Simulation summary

Mg(OH)⁺ + I + 2e⁻ channel in electron ionization of gaseous MgI(OH) by CCSD(T)//ωB97X-D3(BJ) (remark: not checked against measurements) → thermochemical threshold at 0 K 10.81 eV
SiF2 on 1 ML H-capped Si(111) (one H atop each top Si), molecularly adsorbed at 0.87 per nm² by rev-vdW-DF2//r²SCAN+rVV10 (remark: not checked against measurements) → adsorption energy E_ads (negative = exothermic) -0.23 eV
amorphous SiO2 with 4.1×10¹⁴ OH/cm², reaction OH* + AcOH → OAc* + H2O (AcOH = acetic acid), surface cell area 1.45 nm² by r²SCAN+rVV10 (remark: this method missed its lab check on barriers; one patch of a glass that a learned potential made; the slab has a lower form) → activation energy Ea referenced to the adsorbed state 1.08 eV, ETS − E(separated reactants) -0.02 eV
ZnInGaO4 (R3m), Ta on Zn's site, ordered model, charge +3, no free-carrier scattering, 1e20 defects/cm³, 300 K, relaxation-time approximation by HSE06 (partly with r²SCAN force constants) + T-matrix and Boltzmann transport (remark: the same calculation in r2SCAN missed its lab check on dopants that give free carriers; the defect's scattering is probably a little low; the real, disordered material conducts heat much less well) → ν at 50% cumulative κL 1.3 THz, mean free path below which phonons carry 50% of the heat 280 nm
gaseous GeH2(SMe2), name: (dimethyl sulfide)dihydridogermanium by ωB97M-V//ωB97X-D3(BJ) → contribution of germanium 4p atomic orbitals to the molecular orbital that loses an electron on vertical ionization 58 %, contribution of germanium 4s atomic orbitals to the molecular orbital that loses an electron on vertical ionization 22 %, contribution of hydrogen 1s atomic orbitals to the molecular orbital that loses an electron on vertical ionization 14 %, RMS radius of the orbital vacated by vertical ionization 1.8 angstrom
the gas-phase dissociation NiF(dmamp)⁻ → Ni(dmamp)⁻ + F, dmamp: 1-dimethylamino-2-methyl-2-propoxo by ωB97M-V//ωB97X-D3(BJ) (remark: not checked against measurements; a ground state's spin is unsure) → D(0 K) 5.86 eV
W4 cluster adsorbed on monolayer MoS2, adsorption only, no surface reaction by rev-vdW-DF2 (remark: the same calculation in r2SCAN+rVV10 missed its lab check; rests on an intact structure that is metastable against reacting with the surface; the flat form isn't level) → energy of the heaped or upright form less the flat-lying form -1.20 eV
gaseous Co(SiCl3), name: (trichlorosilyl)cobalt by ωB97X-D3(BJ) → Co–Si separation 2.276 angstrom
GaAs, arsenic-site oxygen, charge state 0, 1 unpaired spin, O displaced from the lattice site by HSE06 → O self-force constant along the softest principal axis 3.0 eV/Å², on-site force constant of O along the intermediate principal axis 10.4 eV/Å², on-site force constant of O along the stiffest direction 10.4 eV/Å²
gaseous CoCl2(NMe3) by PBE0-D3(BJ) → shortest Co-Cl bond length (center to ligand) 2.141 angstrom, largest Co-Cl separation between central Co and a ligand Cl 2.160 angstrom, central-atom-to-ligand Co-N distance 2.076 angstrom, IAO partial charge of the central Co atom 1.17 e, QTAIM charge on the central Co 1.16 e
polar-oriented GaN with SiO2 overlayers, O atom (bonded to 2 Si at 1.63 Å with an angle of 130°; 5.0 Å from the defect's centre; 4.4 Å into the amorphous SiO2 from the interface at the Ga face (0001) of GaN) at an O vacancy (charge 0; 3.6 Å into the amorphous SiO2 from the interface at the Ga face (0001) of GaN) in a stack by PBEsol ΔSCF on HSE06 geometries (remark: atoms' shifts narrowly missed their lab check; one small model of the interface) → ΔEB(O 1s) referenced to the average line position inside the a-SiO2 layer without the defect -0.23 eV, oxygen 1s chemical shift excluding final-state screening, referred to the average photoemission line inside the amorphous SiO2 film without the defect -0.10 eV, final-state shift ΔEFS(O 1s) vs. the mean line inside a-SiO2 without the defect -0.13 eV
substrate-free Hf0.5Zr0.5O2 film 6 cation layers thick, cut parallel to the (101) plane of the tetragonal P42/nmc crystal, uncapped, 1×2 surface supercell, Hf and Zr each occupying every other cation plane, face indexed on a 3.6 × 3.6 × 5.2 Å lattice by r²SCAN+rVV10 (remark: not checked against measurements) → surface stress f along the 7.16 Å cell axis (f > 0 for tension) 3.29 N/m, surface stress in the in-plane direction orthogonal to the 7.16 Å edge of the surface cell (positive values tensile) 4.63 N/m, surface shear stress magnitude along the 7.16 Å cell vector 0.01 N/m
4H-SiC (#186), silicon-site cadmium, 4H, Si(h) site, q = -2 by PBEsol (partly with r²SCAN force constants) + T-matrix (remark: not checked against measurements; the defect's scattering is probably a little low; a weak resonance can come from the cell's size; from a small supercell, whose images affect the defect strongly) → phonon frequency at the scattering resonance 3.9 THz
amorphous 2:1:2 indium-gallium-zinc oxide, Zn atom (bonded to 4 O; 3.87 Å from the defect) at an O vacancy holding one H (charge -1; as H on metal; the missing O was bonded to 2 Ga and 1 Zn; nearest metals Zn at 1.7 Å, Ga at 1.8 Å, Ga at 2.6 Å, Zn at 2.9 Å and In at 3.2 Å) by HSE06 on r²SCAN geometries (remark: such values missed their lab check; a learned potential made the glass; it may ionize in a larger cell; metals trap two of the electrons, and in HSE06 such forms are almost never as stable as charge +1; includes a lasting rearrangement of the glass) → C_Q(⁶⁷Zn) 15.4 MHz
BaZrO3 perovskite, pseudomorphic (001) layer, equibiaxial strain 0%, crystal symmetry I4/mcm, pseudocubic axis convention a ≤ b by r²SCAN+rVV10 (remark: this method missed its lab check; its symmetry isn't settled; r2SCAN+rVV10 missed a lab check of how strain shifts anatase's soft mode) → soft-mode frequency along the a axis 112 1/cm, frequency of the b-polarised soft phonon 112 1/cm, frequency of the soft mode polarized along c 114 1/cm, a-axis soft-mode contribution normalized to the a-axis ionic dielectric constant 0.53, Δε_soft/ε_ion along b 0.52, soft-mode dielectric strength normalised to the sum over all polar phonons (E ∥ c) 0.51
Ge (Fd-3m), under a constant hydrostatic pressure of 4 GPa, in shear on (111) along [11-2], other stresses relaxed, stress and strain counted from the hydrostatic state by r2SCAN → lowest phonon frequency at 21% shear strain (small-supercell wavevectors, translational modes excluded, negative if imaginary) 1.96 THz
the Σ85 (760)[001] symmetric tilt grain boundary in fcc Ir by r2SCAN (remark: not checked against measurements; a lower structure may exist; may depend on the cell's size) → W_sep (to plain, relaxed crystal faces) 4.97 J/m^2
amorphous 1:2:1 indium-gallium-zinc oxide, O atom (bonded to 2 In and 1 Ga; 3.60 Å from the defect) at interstitial H (charge -1; as a hydroxyl; nearest metals In at 2.6 Å, Ga at 2.6 Å, In at 2.6 Å, Ga at 2.9 Å and Ga at 3.3 Å) by HSE06 on r²SCAN geometries (remark: such values missed their lab check; a learned potential made the glass; metals trap two of the electrons, and in HSE06 such forms are almost never as stable as charge +1; includes a lasting rearrangement of the glass) → ¹⁷O quadrupole coupling constant (C_Q) 5.75 MHz
Sb atom inserted into amorphous Si2N2O, defect charge +2, EF at mid-gap, mean over cells (lowest-energy site in each) by HSE06 on r²SCAN geometries (remark: not checked against measurements; a learned potential made the glass; the guest binds to a flaw of the glass in some cells) → solution energy (atomic Sb reference) 1.48 eV
amorphous 1:4:1 indium-gallium-zinc oxide, O atom (bonded to 1 In and 2 Ga; 2.91 Å from the defect) at interstitial H (charge +1; as a hydroxyl; nearest metals Ga at 2.5 Å, In at 2.7 Å, Ga at 2.8 Å, In at 3.1 Å and Ga at 3.2 Å) by r2SCAN (remark: such values missed their lab check; a learned potential made the glass) → ¹⁷O quadrupole coupling constant (C_Q) 3.81 MHz, EFG tensor asymmetry 0.10
monoclinic HfO2 (P21/c), As on Hf's site, charge -1, no free-carrier scattering, 1e20 defects/cm³, averaged over directions by HSE06 (partly with r²SCAN force constants) + T-matrix and Boltzmann transport (remark: the same calculation in r2SCAN missed its lab check on dopants that give free carriers; the host's anharmonic force constants fit less well than usual) → lattice thermal conductivity κL at 300 K in the mass-only approximation for defect scattering 12.5 W m-1 K-1
the reaction CH3CH(CH3)O* → CH3CHCH3* + O* on Al-terminated γ-TiAl(110) by r²SCAN+rVV10//rev-vdW-DF2 (remark: not checked against measurements; the slab's lower magnetic state isn't used) → reaction energy E_rxn, non-interacting separate adsorbates -0.81 eV
gas-phase dissociation ZnH(SMe) → Zn(SMe) + H by ωB97M-V//ωB97X-D3(BJ) (remark: not checked against measurements) → energy required to break the bond at T = 0 K 3.35 eV
Mo(110) with 0.9 F per nm² on its terrace, etch step *MoO2F + *F → MoO2F2(g) (the Mo is an adatom, and takes F from the terrace), 1.12 nm² cell by RPBE//r²SCAN+rVV10 (remark: not checked against measurements) → Ea 0.62 eV, Ea,rev (from the adsorbed products) 0.13 eV, effective activation energy Ea,eff (largest uphill climb from any state to a later one, desorption included) 2.59 eV
GaN, gallium-site gadolinium, zero net charge by PBEsol (remark: from a small supercell, whose images affect the defect strongly) → Gd self-force constant along the softest principal axis 18.7 eV/Å², on-site force constant of Gd along the intermediate principal axis 21.7 eV/Å², on-site force constant of Gd along the stiffest direction 21.7 eV/Å²
gas-phase ligand-exchange reaction TaBr5 + BH3 → TaHBr4 + BH2Br by ωB97X-D3(BJ) → r(Ta–Br) of the reacting bond in the first reactant 2.46 angstrom, MBO(Ta–Br) for the reacting bond in the first reactant 1.15, Hirshfeld partial charge on the Ta atom of the first reactant 0.48 e, length of the reacting B–H bond in the second reactant 1.20 angstrom, Mayer's bond order for the reacting boron-hydrogen bond in the second-listed reactant 0.98, Hirshfeld partial charge on the B atom of the second reactant 0.18 e
pristine TiN(100), reaction SiMe3(OMe) → C4H11OSi* + H* (by C-H scission, on the surface's metal atoms; SiMe3(OMe) = methoxytrimethylsilane), surface cell area 1.16 nm² by r²SCAN+rVV10 (remark: this method missed its lab check on barriers) → activation energy Ea referenced to the adsorbed state 1.55 eV, ETS − E(separated reactants) 0.52 eV
dissociative ionization of gaseous CH2FCHF2 by electron impact to give CHF2 + CH2F⁺ + 2 e⁻, parent molecule: 1,1,2-trifluoroethane by B2GP-PLYP-D3(BJ)//ωB97X-D3(BJ) (remark: this method's mean absolute error is over its lab check's limit) → thermochemical threshold at 0 K 12.90 eV
CuYSb2 (#129), DFT-r2SCAN optimised crystal structure by LAK → Sharvin conductance per unit area through the (001) plane 0.185 ×10¹⁵ S/m², Sharvin conductance per unit area through the (100) plane 0.492 ×10¹⁵ S/m², Sharvin conductance per unit area through the (110) plane 0.434 ×10¹⁵ S/m², Sharvin conductance per unit area through the (101) plane 0.460 ×10¹⁵ S/m², Sharvin conductance per unit area through the (111) plane 0.420 ×10¹⁵ S/m²
SiO2 over Si3N4, Si atom (bonded to 3 N at 1.76 to 1.82 Å and 1 Si at 2.38 Å; 1.6 Å from the defect's centre; 6.0 Å into the amorphous Si3N4 from the interface) at an N vacancy (charge -1; 4.6 Å into the amorphous Si3N4 from the interface) in a stack by PBEsol ΔSCF on HSE06 geometries (remark: atoms' shifts narrowly missed their lab check; one small model of the interface; the frozen core made Si's shifts 12% too large in test molecules) → Si 2p binding energy shift with respect to the same atom without the defect -1.10 eV, initial-state contribution to the Si 2p core-level shift relative to the same atom without the defect -0.67 eV, final-state relaxation contribution to the Si 2p BE shift vs. the same atom with no defect -0.43 eV
gas-phase dissociative ionization e⁻ + GaMe(hfac) → GaMe + hfac⁺ (rearranged) + 2 e⁻, hfac: hexafluoroacetylacetonato by B2GP-PLYP-D3(BJ)//ωB97X-D3(BJ) (remark: not checked against measurements) → thermochemical threshold at 0 K 13.49 eV
a-SiN:H with 20 at.% H (Si44N62H26 model), reaction Si-H + HBr → Si-Br + H2 of one molecule with one Si-H bond, at one 1.47 Å bond picked as typical, with the attacked Si bonded to 1 H and 3 N, and the leaving H to 1 Si, at the transition state by r²SCAN+rVV10 (remark: the glass is a bond-switching model; the highest of 2 saddles) → internuclear distance r between the attacked silicon and the leaving hydrogen 2.22 angstrom, Si–Br distance (attacked atom to the molecule's Br) 3.03 angstrom, separation between the incoming molecule's Br and the transferred H 2.72 angstrom, leaving-H to transferred-H distance 0.78 angstrom